Relaxed structures from a DFT study of Sn(NMe2)4 adsorbed on bare Al(111)

They can include metastable forms and reference structures, such as a clean host or a free molecule. Learned potentials proposed many of the starting structures, and made any amorphous part.

A slab (Al64C8H24N4Sn), relaxed in r2SCAN+rVV10 with the first 32 atoms held:
101
Lattice="11.281 0 0 -5.6405 9.7697 0 0 0 31" pbc="T T F"
Al 0 1.628 5
Al 2.82 1.628 5
Al 5.641 1.628 5
Al 8.461 1.628 5
Al -1.41 4.071 5
Al 1.41 4.071 5
Al 4.23 4.071 5
Al 7.051 4.071 5
Al -2.82 6.513 5
Al 0 6.513 5
Al 2.82 6.513 5
Al 5.641 6.513 5
Al -4.23 8.956 5
Al -1.41 8.956 5
Al 1.41 8.956 5
Al 4.23 8.956 5
Al 1.41 0.814 7.303
Al 4.23 0.814 7.303
Al 7.051 0.814 7.303
Al 9.871 0.814 7.303
Al 0 3.257 7.303
Al 2.82 3.257 7.303
Al 5.641 3.257 7.303
Al 8.461 3.257 7.303
Al -1.41 5.699 7.303
Al 1.41 5.699 7.303
Al 4.23 5.699 7.303
Al 7.051 5.699 7.303
Al -2.82 8.141 7.303
Al 0 8.141 7.303
Al 2.82 8.141 7.303
Al 5.641 8.141 7.303
Al 0 0 9.601
Al 2.804 0.005 9.591
Al 4.221 2.448 9.585
Al 1.411 2.482 9.627
Al 7.035 2.463 9.595
Al 9.863 2.451 9.598
Al -2.83 4.905 9.606
Al 2.779 4.897 9.629
Al 5.627 4.897 9.602
Al -1.412 7.321 9.616
Al 4.21 7.312 9.62
Al 7.039 7.336 9.608
Al 0.007 9.754 9.609
Al 2.785 9.752 9.617
Al 0.032 4.906 9.653
Al 1.396 7.354 9.753
Al -0.017 1.616 11.882
Al 2.814 1.618 11.869
Al 5.636 1.642 11.864
Al 8.439 1.646 11.88
Al -1.415 4.078 11.893
Al 4.21 4.072 11.876
Al 7.035 4.089 11.925
Al -2.848 6.525 11.922
Al 5.64 6.504 11.912
Al -4.239 8.945 11.926
Al 4.209 8.949 11.895
Al -1.424 8.952 11.873
Al -0.025 6.519 12.04
Al 2.811 6.504 12.019
Al 1.397 3.993 12.47
Al 1.395 9.007 12.47
N 1.424 3.985 14.406
N 1.353 9.011 14.404
H -0.646 3.591 14.622
H 3.418 9.434 14.62
H 3.522 4.105 14.697
H -1.54 5.614 14.733
Sn 1.37 6.502 14.687
H 4.276 7.416 14.662
H -0.745 8.874 14.679
H 5.538 0.76 14.763
H 2.867 2.456 14.774
H 7.989 1.008 15.043
H 0.402 2.23 15.045
C 2.665 3.509 15.025
C 0.104 9.477 15.014
C 0.305 3.326 15.087
C 2.463 9.684 15.085
H 4.915 6.039 15.567
C 4.264 6.929 15.641
C -1.498 6.088 15.717
H -2.139 6.987 15.668
N 2.921 6.605 16.049
H 0.263 3.633 16.137
H 2.599 3.581 16.113
N -0.14 6.395 16.093
H 0.162 9.403 16.103
H 2.509 9.379 16.136
H -1.966 5.399 16.437
H 4.741 7.617 16.357
H 3.655 5.069 17.312
C 2.911 5.882 17.301
C -0.089 7.114 17.347
H -0.826 7.931 17.382
H 1.931 5.447 17.5
H 0.899 7.543 17.516
H 3.16 6.549 18.142
H -0.314 6.447 18.195

A slab (Al64C8H24N4Sn), relaxed in r2SCAN+rVV10 with the first 32 atoms held:
101
Lattice="11.281 0 0 -5.6405 9.7697 0 0 0 31" pbc="T T F"
Al 0 1.628 5
Al 2.82 1.628 5
Al 5.641 1.628 5
Al 8.461 1.628 5
Al -1.41 4.071 5
Al 1.41 4.071 5
Al 4.23 4.071 5
Al 7.051 4.071 5
Al -2.82 6.513 5
Al 0 6.513 5
Al 2.82 6.513 5
Al 5.641 6.513 5
Al -4.23 8.956 5
Al -1.41 8.956 5
Al 1.41 8.956 5
Al 4.23 8.956 5
Al 1.41 0.814 7.303
Al 4.23 0.814 7.303
Al 7.051 0.814 7.303
Al 9.871 0.814 7.303
Al 0 3.257 7.303
Al 2.82 3.257 7.303
Al 5.641 3.257 7.303
Al 8.461 3.257 7.303
Al -1.41 5.699 7.303
Al 1.41 5.699 7.303
Al 4.23 5.699 7.303
Al 7.051 5.699 7.303
Al -2.82 8.141 7.303
Al 0 8.141 7.303
Al 2.82 8.141 7.303
Al 5.641 8.141 7.303
Al 5.63 0.005 9.601
Al 8.441 0.011 9.6
Al 7.048 2.442 9.609
Al 1.397 2.45 9.605
Al 4.227 2.474 9.644
Al 9.847 2.454 9.602
Al -0.02 4.899 9.605
Al 2.836 4.878 9.613
Al 5.613 4.896 9.647
Al 8.444 4.898 9.608
Al -1.415 7.326 9.615
Al 1.389 7.338 9.604
Al 4.232 7.326 9.615
Al -5.628 9.765 9.602
Al -2.848 9.757 9.641
Al 7.023 7.352 9.67
Al -0.006 1.631 11.883
Al 2.803 1.636 11.92
Al 5.645 1.627 11.905
Al 8.462 1.629 11.923
Al -1.416 4.072 11.926
Al 1.406 4.072 11.89
Al 7.042 4.061 11.896
Al -2.819 6.523 11.917
Al -0.001 6.514 11.93
Al 2.821 6.505 11.886
Al -1.405 8.954 11.905
Al 1.413 8.955 11.924
Al 4.25 8.967 11.87
Al 5.624 6.516 12.055
Al -4.205 8.987 12.524
Al 4.244 4.057 12.559
N 4.228 4.074 14.419
N -4.248 8.876 14.485
H -0.203 0.491 14.665
H 5.789 2.681 14.676
H 7.523 4.381 14.746
H 2.617 5.417 14.668
H 3.63 8.957 14.701
Sn 5.785 6.839 14.776
H -2.473 7.747 14.782
H -2.25 9.506 14.878
C 0.747 0.252 15.146
H 1.387 1.143 15.092
H 2.237 3.743 15.118
C 3.033 4.511 15.12
C -2.932 8.679 15.119
C 4.898 3.046 15.195
H 4.245 2.176 15.386
H -2.383 5.145 15.559
H 2.422 8.034 15.599
C 7.856 4.805 15.697
C 3.405 8.53 15.682
N 6.973 5.862 16.127
N 4.445 7.628 16.116
H 0.546 0.024 16.198
H 5.218 3.443 16.168
H 3.263 4.736 16.166
H -3.038 8.638 16.206
H 7.877 3.985 16.431
H 3.287 9.37 16.385
C 7.376 6.423 17.396
H 3.075 6.615 17.371
H -2.842 6.713 17.401
C 4.11 6.991 17.37
H 4.772 6.148 17.571
H 6.786 7.308 17.641
H 7.241 5.695 18.211
H 4.194 7.699 18.209

A slab (Al64C8H24N4Sn), relaxed in r2SCAN+rVV10 with the first 32 atoms held:
101
Lattice="11.281 0 0 -5.6405 9.7697 0 0 0 31" pbc="T T F"
Al 0 1.628 5
Al 2.82 1.628 5
Al 5.641 1.628 5
Al 8.461 1.628 5
Al -1.41 4.071 5
Al 1.41 4.071 5
Al 4.23 4.071 5
Al 7.051 4.071 5
Al -2.82 6.513 5
Al 0 6.513 5
Al 2.82 6.513 5
Al 5.641 6.513 5
Al -4.23 8.956 5
Al -1.41 8.956 5
Al 1.41 8.956 5
Al 4.23 8.956 5
Al 1.41 0.814 7.303
Al 4.23 0.814 7.303
Al 7.051 0.814 7.303
Al 9.871 0.814 7.303
Al 0 3.257 7.303
Al 2.82 3.257 7.303
Al 5.641 3.257 7.303
Al 8.461 3.257 7.303
Al -1.41 5.699 7.303
Al 1.41 5.699 7.303
Al 4.23 5.699 7.303
Al 7.051 5.699 7.303
Al -2.82 8.141 7.303
Al 0 8.141 7.303
Al 2.82 8.141 7.303
Al 5.641 8.141 7.303
Al 0.013 0.009 9.634
Al 5.621 0.005 9.606
Al 8.449 0.018 9.599
Al 1.417 2.42 9.632
Al 4.191 2.425 9.611
Al 7.05 2.446 9.587
Al -1.394 2.472 9.638
Al -2.797 4.867 9.614
Al -0.048 4.875 9.6
Al 2.791 4.896 9.585
Al 5.642 4.886 9.578
Al -1.433 7.35 9.592
Al 1.385 7.343 9.604
Al 4.211 7.336 9.589
Al -4.238 7.371 9.61
Al 2.776 0.024 9.654
Al 1.361 4.079 11.846
Al 4.219 4.09 11.843
Al -2.833 6.512 11.847
Al 5.608 6.494 11.847
Al 5.643 1.638 11.872
Al 8.471 1.637 11.884
Al 7.049 4.06 11.861
Al -0.042 6.528 11.861
Al 2.778 6.519 11.912
Al 4.207 8.947 11.87
Al -1.479 8.998 11.907
Al 1.385 8.964 11.928
Al 0.044 1.588 12.001
Al 2.874 1.697 12.496
Al -1.444 4.072 12.524
Al -4.279 8.858 12.507
N -1.586 4.202 14.355
N 2.934 1.905 14.485
H 8.031 2.93 14.542
N -4.393 8.671 14.503
H 1.945 3.788 14.565
H 0.046 5.508 14.6
H 4.763 8.566 14.633
H 3.706 3.875 14.725
H -3.316 6.859 14.731
H 5.584 7.001 14.733
H 4.284 0.299 14.821
H 5.021 1.9 14.846
H -2.316 8.31 14.789
C 2.818 3.287 14.991
C 5.649 8.058 15.024
Sn 0.879 1.089 15.128
C 4.125 1.331 15.13
C -3.281 7.9 15.084
C 8.728 3.499 15.163
C -0.694 4.964 15.195
H 8.136 4.195 15.781
H -1.24 5.7 15.807
H 9.214 2.788 15.852
H -0.144 4.314 15.899
H 2.716 3.28 16.084
H 5.63 8.118 16.12
H 4.028 1.377 16.218
H -3.35 7.884 16.175
N 1.33 0.934 17.153
H -2.569 9.525 17.229
H -0.395 2.089 17.492
C 2.314 0.177 17.887
C 0.36 1.528 18.05
H -3.777 9.114 18.454
H 2.835 0.811 18.623
H -0.168 0.774 18.657
H 0.838 2.229 18.752

A slab (Al64C8H24N4Sn), relaxed in r2SCAN+rVV10 with the first 32 atoms held:
101
Lattice="11.281 0 0 -5.6405 9.7697 0 0 0 31" pbc="T T F"
Al 0 1.628 5
Al 2.82 1.628 5
Al 5.641 1.628 5
Al 8.461 1.628 5
Al -1.41 4.071 5
Al 1.41 4.071 5
Al 4.23 4.071 5
Al 7.051 4.071 5
Al -2.82 6.513 5
Al 0 6.513 5
Al 2.82 6.513 5
Al 5.641 6.513 5
Al -4.23 8.956 5
Al -1.41 8.956 5
Al 1.41 8.956 5
Al 4.23 8.956 5
Al 1.41 0.814 7.303
Al 4.23 0.814 7.303
Al 7.051 0.814 7.303
Al 9.871 0.814 7.303
Al 0 3.257 7.303
Al 2.82 3.257 7.303
Al 5.641 3.257 7.303
Al 8.461 3.257 7.303
Al -1.41 5.699 7.303
Al 1.41 5.699 7.303
Al 4.23 5.699 7.303
Al 7.051 5.699 7.303
Al -2.82 8.141 7.303
Al 0 8.141 7.303
Al 2.82 8.141 7.303
Al 5.641 8.141 7.303
Al 2.805 0.013 9.575
Al 4.243 2.433 9.615
Al 7.034 2.397 9.641
Al 9.851 2.441 9.609
Al 1.404 2.45 9.574
Al 0.005 4.927 9.624
Al 2.81 4.89 9.581
Al 5.61 4.895 9.568
Al 8.449 4.88 9.577
Al -1.383 7.327 9.594
Al 1.382 7.347 9.629
Al 7.043 7.337 9.573
Al 4.212 7.369 9.603
Al 5.612 9.756 9.602
Al 5.659 0.039 9.668
Al 2.841 9.763 9.795
Al 0.015 1.629 11.844
Al 7.02 4.101 11.826
Al -2.813 6.507 11.841
Al 2.786 6.502 11.849
Al 5.64 6.51 11.848
Al 2.786 1.623 11.862
Al -1.406 4.122 11.881
Al 1.401 4.074 11.862
Al 4.207 4.106 11.856
Al -1.435 8.925 11.853
Al -4.222 8.95 11.86
Al 8.532 1.771 12.049
Al 1.325 8.862 12.04
Al 5.53 1.695 12.332
Al 4.297 8.916 12.333
Al -0.005 6.468 12.598
Sn 7.748 0.457 14.317
N 5.599 1.687 14.266
N 4.207 8.951 14.261
N -0.103 6.247 14.424
H 6.582 3.542 14.524
H 3.175 7.126 14.532
H -0.319 0.955 14.552
H 1.651 5.106 14.632
H -1.921 7.287 14.628
H -1.07 9.639 14.594
H 3.607 1.32 14.942
H 4.852 3.579 14.913
H 4.905 7.052 14.929
C 4.617 0.885 14.997
C 5.764 2.964 14.962
C 4.007 7.686 14.97
H -5.103 9.242 15.017
C 5.195 9.736 15.002
C 0.72 5.32 15.166
C -1.305 6.56 15.166
H 0.21 4.356 15.342
H -1.929 5.667 15.345
H 10.503 0.1 16.039
H 5.997 2.794 16.019
H 3.768 7.883 16.02
H 4.898 0.816 16.054
H 1.065 8.036 16.059
H 0.989 5.726 16.154
H -1.067 6.99 16.15
N 7.677 0.101 16.342
H 8.441 1.979 16.882
C 1.285 8.75 16.857
C 7.897 1.138 17.32
H 0.324 9.048 17.311
H 1.854 8.221 17.639
H 6.961 1.531 17.754
H 8.499 0.757 18.161

A slab (Al64C8H24N4Sn), relaxed in rev-vdW-DF2 with the first 32 atoms held:
101
Lattice="11.4311 0 0 -5.7155 9.8996 0 0 0 31.4123" pbc="T T F"
Al 0 1.65 5.066
Al 2.857 1.65 5.066
Al 5.716 1.65 5.066
Al 8.573 1.65 5.066
Al -1.429 4.125 5.066
Al 1.429 4.125 5.066
Al 4.286 4.125 5.066
Al 7.145 4.125 5.066
Al -2.857 6.6 5.066
Al 0 6.6 5.066
Al 2.857 6.6 5.066
Al 5.716 6.6 5.066
Al -4.286 9.075 5.066
Al -1.429 9.075 5.066
Al 1.429 9.075 5.066
Al 4.286 9.075 5.066
Al 1.429 0.825 7.4
Al 4.286 0.825 7.4
Al 7.145 0.825 7.4
Al 10.002 0.825 7.4
Al 0 3.3 7.4
Al 2.858 3.3 7.4
Al 5.716 3.3 7.4
Al 8.573 3.3 7.4
Al -1.429 5.775 7.4
Al 1.429 5.775 7.4
Al 4.286 5.775 7.4
Al 7.145 5.775 7.4
Al -2.857 8.249 7.4
Al 0 8.249 7.4
Al 2.858 8.249 7.4
Al 5.716 8.249 7.4
Al -1.419 2.473 9.73
Al 4.294 2.472 9.713
Al 7.145 2.491 9.726
Al -2.852 4.966 9.74
Al 2.828 4.953 9.749
Al 5.717 4.957 9.732
Al -4.28 7.428 9.739
Al -1.41 7.41 9.747
Al -5.698 9.889 9.732
Al -2.855 9.896 9.721
Al 0.026 9.874 9.727
Al 2.832 9.868 9.745
Al 1.446 2.509 9.759
Al 0.046 4.963 9.769
Al 4.281 7.398 9.752
Al 1.434 7.441 9.889
Al 0.015 1.615 12.05
Al 2.884 1.617 12.037
Al 5.748 1.643 12.021
Al 8.585 1.657 12.042
Al 4.28 4.106 12.041
Al -1.384 9.056 12.04
Al -1.384 4.119 12.061
Al 7.163 4.13 12.098
Al -2.84 6.596 12.091
Al 5.741 6.571 12.082
Al -4.258 9.041 12.104
Al 4.289 9.047 12.061
Al 0.024 6.588 12.219
Al 2.866 6.563 12.2
Al 1.444 4.007 12.681
Al 1.464 9.129 12.682
N 1.465 3.963 14.607
N 1.442 9.173 14.613
H -0.624 3.614 14.793
H 4.363 7.453 14.839
H 3.528 9.536 14.797
H 3.572 4.062 14.879
H -1.45 5.721 14.927
Sn 1.453 6.589 14.919
H -0.666 9.072 14.874
H 5.728 0.825 14.996
H 2.89 2.414 15.024
H 8.215 1.026 15.237
C 2.702 3.488 15.238
C 0.2 9.655 15.229
H 0.396 2.229 15.267
C 0.322 3.337 15.284
C 2.58 9.819 15.279
H 5.002 6.053 15.736
C 4.373 6.968 15.828
C -1.43 6.201 15.919
H -2.061 7.117 15.851
H 2.645 3.602 16.333
H 0.267 3.667 16.337
N -0.076 6.483 16.339
N 3.032 6.685 16.287
H 2.634 9.513 16.34
H 0.25 9.559 16.326
H 4.901 7.651 16.527
H -1.937 5.515 16.631
H 3.753 5.107 17.527
C 3.036 5.955 17.539
C -0.039 7.212 17.591
H -0.756 8.06 17.601
H 2.04 5.553 17.77
H 0.964 7.613 17.79
H -0.315 6.555 18.442
H 3.338 6.613 18.381

A slab (Al64C8H24N4Sn), relaxed in vdW-DF2 with the first 32 atoms held:
101
Lattice="11.5698 0 0 -5.7849 10.0198 0 0 0 31.7936" pbc="T T F"
Al 0 1.67 5.128
Al 2.892 1.67 5.128
Al 5.785 1.67 5.128
Al 8.678 1.67 5.128
Al -1.446 4.175 5.128
Al 1.446 4.175 5.128
Al 4.338 4.175 5.128
Al 7.231 4.175 5.128
Al -2.892 6.68 5.128
Al 0 6.68 5.128
Al 2.892 6.68 5.128
Al 5.785 6.68 5.128
Al -4.338 9.185 5.128
Al -1.446 9.185 5.128
Al 1.446 9.185 5.128
Al 4.338 9.185 5.128
Al 1.446 0.835 7.49
Al 4.338 0.835 7.49
Al 7.231 0.835 7.49
Al 10.124 0.835 7.49
Al 0 3.34 7.49
Al 2.892 3.34 7.49
Al 5.785 3.34 7.49
Al 8.678 3.34 7.49
Al -1.446 5.845 7.49
Al 1.446 5.845 7.49
Al 4.338 5.845 7.49
Al 7.231 5.845 7.49
Al -2.892 8.349 7.49
Al 0 8.349 7.49
Al 2.892 8.349 7.49
Al 5.785 8.349 7.49
Al 0.003 0.023 9.821
Al 2.922 0.045 9.819
Al 1.444 2.521 9.813
Al 2.877 4.944 9.832
Al -2.851 5.05 9.826
Al 5.788 4.982 9.818
Al -4.344 7.547 9.767
Al 4.294 7.467 9.806
Al -1.43 7.58 9.807
Al 8.662 0.004 9.853
Al 4.34 2.496 9.866
Al 7.271 2.498 9.878
Al -0.007 4.957 9.936
Al 5.819 0.053 9.997
Al 10.076 2.534 9.986
Al 1.461 7.519 9.953
Al 0.098 1.695 12.124
Al 5.762 6.734 12.084
Al -2.9 6.884 12.121
Al 7.33 4.492 12.218
Al -0.063 6.695 12.207
Al 4.421 9.126 12.154
Al -4.275 9.274 12.152
Al 3.795 1.13 12.299
Al 4.444 3.969 12.282
Al 2.912 6.401 12.285
Al 6.527 1.943 12.47
Al 0.18 9.357 12.715
Al 9.235 2.82 13.261
Al -0.053 4.212 13.29
Al 8.402 0.263 13.734
Al 2.297 2.966 13.826
H 6.364 6.564 15.245
H 4.489 1.775 15.385
Sn 2.867 7.12 15.371
H 5.835 8.244 15.465
N 2.52 2.534 15.592
H -0.093 6.355 15.599
N 2.756 9.74 15.594
H 10.631 0.147 15.678
C 5.94 7.283 15.974
H 0.659 9.572 15.959
C 3.712 1.877 16.146
H 0.607 3.214 16.199
C 9.746 0.241 16.309
H 5.22 4.759 16.432
C 1.543 10.014 16.423
H 3.479 0.869 16.526
H 7.159 1.076 16.528
N 4.664 6.842 16.549
H 9.625 1.303 16.564
C 1.492 2.734 16.624
C 0.092 6.483 16.67
H 6.694 7.408 16.767
N 1.523 6.638 16.934
H 4.134 2.454 16.983
H -0.498 7.353 17.011
H 1.179 1.776 17.069
C 4.819 5.502 17.146
H -0.313 5.597 17.185
H 4.135 9.698 17.233
H 1.861 3.375 17.439
H 1.655 9.588 17.424
H 3.863 5.129 17.515
H 5.52 5.546 17.993
C 1.805 6.854 18.357
H 2.86 7.085 18.508
H 1.208 7.683 18.773
H 1.559 5.956 18.947

A slab (Al64C8H24N4Sn), relaxed in rev-vdW-DF2 with the first 32 atoms held:
101
Lattice="11.4311 0 0 -5.7155 9.8996 0 0 0 31.4123" pbc="T T F"
Al 0 1.65 5.066
Al 2.857 1.65 5.066
Al 5.716 1.65 5.066
Al 8.573 1.65 5.066
Al -1.429 4.125 5.066
Al 1.429 4.125 5.066
Al 4.286 4.125 5.066
Al 7.145 4.125 5.066
Al -2.857 6.6 5.066
Al 0 6.6 5.066
Al 2.857 6.6 5.066
Al 5.716 6.6 5.066
Al -4.286 9.075 5.066
Al -1.429 9.075 5.066
Al 1.429 9.075 5.066
Al 4.286 9.075 5.066
Al 1.429 0.825 7.4
Al 4.286 0.825 7.4
Al 7.145 0.825 7.4
Al 10.002 0.825 7.4
Al 0 3.3 7.4
Al 2.858 3.3 7.4
Al 5.716 3.3 7.4
Al 8.573 3.3 7.4
Al -1.429 5.775 7.4
Al 1.429 5.775 7.4
Al 4.286 5.775 7.4
Al 7.145 5.775 7.4
Al -2.857 8.249 7.4
Al 0 8.249 7.4
Al 2.858 8.249 7.4
Al 5.716 8.249 7.4
Al 2.858 0.004 9.699
Al 1.432 2.477 9.7
Al 4.31 2.456 9.731
Al 9.993 2.457 9.735
Al 2.853 4.949 9.712
Al 5.69 4.947 9.69
Al 8.571 4.929 9.705
Al -4.281 7.426 9.694
Al -1.384 7.418 9.717
Al 4.274 7.462 9.72
Al 5.694 9.875 9.717
Al 5.75 0.031 9.808
Al 7.136 2.41 9.758
Al 0.015 4.993 9.752
Al 1.415 7.443 9.763
Al 2.891 9.881 9.978
Al 0.041 1.618 12.005
Al 2.847 1.624 12.014
Al 1.435 4.114 12.026
Al 4.278 4.143 12.012
Al 7.123 4.12 11.979
Al -1.398 4.16 12.044
Al -2.808 6.566 11.995
Al 2.837 6.574 12.019
Al 5.743 6.575 11.993
Al -4.247 9.045 12.008
Al -1.423 9.004 12.023
Al 8.681 1.792 12.237
Al 1.343 8.922 12.246
Al 5.61 1.7 12.528
Al 4.397 8.998 12.52
Al 0.03 6.508 12.827
N 4.32 9.03 14.449
Sn 7.88 0.422 14.524
N 5.663 1.703 14.463
N -0.101 6.235 14.65
H -0.305 0.933 14.725
H 6.667 3.56 14.7
H 3.325 7.17 14.692
H 1.656 5.08 14.837
H -1.926 7.285 14.829
H -1.107 9.786 14.761
H 3.655 1.354 15.132
C 5.836 2.99 15.147
H 4.923 3.62 15.086
H 5.063 7.137 15.12
C 4.669 0.903 15.184
C 4.141 7.754 15.151
H -5.126 9.354 15.188
C 5.304 9.834 15.182
C 0.719 5.289 15.38
C -1.317 6.546 15.377
H 0.2 4.317 15.54
H -1.952 5.646 15.54
H 10.696 0.065 16.232
H 4.944 0.814 16.25
H 6.064 2.834 16.216
H 3.879 7.939 16.208
H 1.134 8.023 16.174
H 0.992 5.678 16.382
H -1.094 6.972 16.376
N 2.08 9.864 16.563
C 1.286 8.734 17
H 8.487 1.857 17.184
H 0.282 9.025 17.381
C 7.908 1.001 17.566
H 1.796 8.196 17.828
H 6.925 1.385 17.92
H 8.437 0.615 18.462

A slab (Al64C8H24N4Sn), relaxed in vdW-DF2 with the first 32 atoms held:
101
Lattice="11.5698 0 0 -5.7849 10.0198 0 0 0 31.7936" pbc="T T F"
Al 0 1.67 5.128
Al 2.892 1.67 5.128
Al 5.785 1.67 5.128
Al 8.678 1.67 5.128
Al -1.446 4.175 5.128
Al 1.446 4.175 5.128
Al 4.338 4.175 5.128
Al 7.231 4.175 5.128
Al -2.892 6.68 5.128
Al 0 6.68 5.128
Al 2.892 6.68 5.128
Al 5.785 6.68 5.128
Al -4.338 9.185 5.128
Al -1.446 9.185 5.128
Al 1.446 9.185 5.128
Al 4.338 9.185 5.128
Al 1.446 0.835 7.49
Al 4.338 0.835 7.49
Al 7.231 0.835 7.49
Al 10.124 0.835 7.49
Al 0 3.34 7.49
Al 2.892 3.34 7.49
Al 5.785 3.34 7.49
Al 8.678 3.34 7.49
Al -1.446 5.845 7.49
Al 1.446 5.845 7.49
Al 4.338 5.845 7.49
Al 7.231 5.845 7.49
Al -2.892 8.349 7.49
Al 0 8.349 7.49
Al 2.892 8.349 7.49
Al 5.785 8.349 7.49
Al 2.793 0.009 9.801
Al 5.816 0.03 9.772
Al 4.34 2.439 9.764
Al 7.233 2.479 9.847
Al -1.451 2.558 9.758
Al 1.425 2.567 9.81
Al 2.883 5.064 9.811
Al 5.722 9.964 9.82
Al 5.857 4.978 9.93
Al 0.039 5.223 9.902
Al 4.37 7.536 9.909
Al 7.228 7.513 9.949
Al -1.458 7.604 9.89
Al 2.897 9.951 9.902
Al -2.851 5.108 9.959
Al 1.412 7.631 10.545
Al -0.066 1.768 12.035
Al 2.809 1.486 12.143
Al 4.303 3.828 12.087
Al 8.671 1.617 12.154
Al -1.471 4.149 12.177
Al 1.395 4.268 12.159
Al -2.938 8.482 12.248
Al 7.064 3.811 12.332
Al 3.541 6.371 12.306
Al -0.298 9.195 12.33
Al 6.093 7.444 12.496
Al 1.201 7.13 13.31
Al -3.277 5.942 13.384
Al 5.493 1.659 13.48
Al -4.937 9.881 13.607
Sn 2.756 9.47 14.097
Al -0.803 5.81 14.42
N 5.031 1.831 15.244
H 0.664 2.269 15.271
H 5.085 3.948 15.304
N 0.814 0.158 15.408
H -0.85 9.76 15.577
H 8.689 2.093 15.76
C 4.795 3.105 15.936
H 6.689 8.126 15.925
C 0.716 1.484 16.03
N 8.29 0.05 16.112
C 4.707 0.676 16.094
N -0.564 5.21 16.127
H 1.531 5.53 16.148
H 3.733 3.232 16.206
H 3.642 0.659 16.365
C -4.962 9.103 16.408
H -2.602 4.748 16.477
C 8.42 1.428 16.584
H -0.182 1.566 16.66
H 1.584 1.695 16.673
C 0.73 5.223 16.825
H 2.187 8.095 16.79
H 5.378 3.167 16.868
H 5.289 0.694 17.027
H 7.479 1.796 17.021
C -1.653 4.785 17.019
H 5.685 9.108 17.01
H -4.114 9.205 17.104
H 0.983 4.226 17.214
C 2.267 9.108 17.19
H 9.197 1.513 17.358
H -1.459 3.786 17.435
H 0.721 5.916 17.681
H 1.334 9.332 17.732
H -1.772 5.477 17.866
H 3.084 9.119 17.928

A slab (Al64), relaxed in vdW-DF2 with the first 32 atoms held:
64
Lattice="11.5698 0 0 -5.7849 10.0198 0 0 0 31.7936" pbc="T T F"
Al 0 1.67 5.128
Al 2.892 1.67 5.128
Al 5.785 1.67 5.128
Al 8.678 1.67 5.128
Al -1.446 4.175 5.128
Al 1.446 4.175 5.128
Al 4.338 4.175 5.128
Al 7.231 4.175 5.128
Al -2.892 6.68 5.128
Al 0 6.68 5.128
Al 2.892 6.68 5.128
Al 5.785 6.68 5.128
Al -4.338 9.185 5.128
Al -1.446 9.185 5.128
Al 1.446 9.185 5.128
Al 4.338 9.185 5.128
Al 1.446 0.835 7.49
Al 4.338 0.835 7.49
Al 7.231 0.835 7.49
Al 10.124 0.835 7.49
Al 0 3.34 7.49
Al 2.892 3.34 7.49
Al 5.785 3.34 7.49
Al 8.678 3.34 7.49
Al -1.446 5.845 7.49
Al 1.446 5.845 7.49
Al 4.338 5.845 7.49
Al 7.231 5.845 7.49
Al -2.892 8.349 7.49
Al 0 8.349 7.49
Al 2.892 8.349 7.49
Al 5.785 8.349 7.49
Al -0.005 0.039 9.829
Al 4.284 2.46 9.805
Al 7.289 2.467 9.817
Al 10.088 2.527 9.844
Al -2.867 4.991 9.834
Al 2.866 4.963 9.784
Al 5.78 5.006 9.774
Al 4.315 7.521 9.801
Al 7.215 7.527 9.776
Al 2.887 0.05 9.896
Al 1.493 2.515 9.948
Al -1.465 7.538 9.852
Al 1.424 7.518 9.887
Al -0.02 9.954 9.917
Al 2.846 10.013 9.936
Al -0.008 4.95 9.97
Al 5.862 1.724 12.021
Al -0.152 1.782 12.077
Al 4.365 4.112 12.098
Al 2.907 6.563 12.114
Al -2.938 6.67 12.097
Al 5.791 6.658 12.1
Al 7.236 4.193 12.206
Al 4.36 9.083 12.245
Al -4.417 9.195 12.158
Al -0.048 6.773 12.309
Al 2.2 2.872 13.187
Al 3.411 0.508 13.329
Al 0.009 9.326 13.301
Al 8.211 0.461 13.49
Al 9.238 2.922 13.491
Al -0.035 4.278 13.491
